Simulation summary

* trigonal YSc2N3 in P-3m1, #164: GGA-PBE wavenumber of the lowest-lying optical phonon at the Brillouin zone centre (negative if imaginary) 143.6 cm⁻¹
* rhombohedral Y2HgP2Br2 in R3m, #160: PET-OMat-S (machine-learned potential) (remark: without LO-TO splitting) highest-frequency Γ mode without LO–TO splitting 334 cm⁻¹
* rock-salt HfN in Fm-3m, #225: optB88-vdW density of electronic states g(E) within roughly 0.2 eV on either side of the Fermi level 0.300 states/eV per atom
* monoclinic Mg3NiSi4O12 in C2, #5: PBE+U atomic volume 11.1 Å3/atom